First-principles data

amorphous InGaZnO4 of low density (4.75 g/cm³), O atom (bonded to 2 In and 1 Zn; to 3 In and 1 Zn without the defect; 3.51 Å from the defect) at an O vacancy (charge 0; the missing O was bonded to 2 In and 1 Zn; nearest metals In at 1.8 Å, Zn at 2.2 Å, In at 2.5 Å, Ga at 3.3 Å and In at 3.6 Å); LAK on r²SCAN geometries (remark: such values missed their lab check; a learned potential made the glass; includes a lasting rearrangement of the glass); nuclear quadrupole coupling constant C_Q of ¹⁷O 3.47 MHz
amorphous indium gallium zinc oxide with an atomic ratio of In:Ga:Zn = 2:1:2, O atom (bonded to 2 In and 2 Zn at 2.01 to 2.23 Å), defect-free, quenched sample 2; r²SCAN (remark: such values missed their lab check; a learned potential made the glass); nuclear quadrupole coupling constant C_Q of ¹⁷O -3.10 MHz; quadrupolar asymmetry parameter ηQ 0.46
amorphous In-Ga-Zn oxide (In:Ga:Zn = 1:3:2), O atom (bonded to 2 In and 1 Ga; 3.24 Å from the defect) at interstitial H (charge -1; as H on metal; nearest metals In at 1.8 Å, Zn at 2.0 Å, In at 2.8 Å, Ga at 2.9 Å and Zn at 3.2 Å); r²SCAN (remark: such values missed their lab check; a learned potential made the glass; usually not the lowest form at this charge); nuclear quadrupole coupling constant C_Q of ¹⁷O 3.24 MHz; quadrupolar asymmetry parameter ηQ 0.43
amorphous In-Ga oxide (In:Ga = 3:1), O atom (bonded to 2 In and 2 Ga; to 1 In and 2 Ga without the defect; 3.51 Å from the defect) at an O vacancy holding one H (charge +1; as H on metal; the missing O was bonded to 1 In and 2 Ga; nearest metals Ga at 1.8 Å, Ga at 2.2 Å, In at 2.3 Å, In at 3.2 Å and Ga at 3.2 Å); r²SCAN (remark: such values missed their lab check; a learned potential made the glass); nuclear quadrupole coupling constant C_Q of ¹⁷O -2.77 MHz; quadrupolar asymmetry parameter ηQ 0.57
amorphous indium gallium zinc oxide with an atomic ratio of In:Ga:Zn = 1:2:1, O atom (bonded to 1 In and 2 Ga; 3.25 Å from the defect) (the lower in coupling of 2 such) at an O vacancy (charge +2; the missing O was bonded to 2 In and 1 Ga; nearest metals Ga at 2.0 Å, In at 2.0 Å, In at 2.9 Å, In at 3.4 Å and Ga at 3.5 Å); r²SCAN (remark: such values missed their lab check; a learned potential made the glass; includes a lasting rearrangement of the glass); nuclear quadrupole coupling constant C_Q of ¹⁷O 5.82 MHz; quadrupolar asymmetry parameter ηQ 0.45